Simulation summary

orthorhombic Ni2LaAsN (space group Cmcm) by r²SCAN -> elastic modulus c44 74.2 GPa, elastic modulus c55 87.1 GPa, elastic modulus c66 81.2 GPa